DFT results

formula & symmetry & theory & calculated E_gap [eV] \\
\hline
AuCsICl2 & I4/mmm, No. 139 & HSE06 & 2.2 \\